PBEsol gives a (101)-oriented surface of As2 Ba1 Cr2 in I4/mmm (11.5 Å thin film) (remark: not the ground state) an avg. NN distance r_NN of 2.586 Å, a height difference between the highest and lowest nuclei in the film of 10.35 Å and a smallest interatomic separation of 2.391 Å.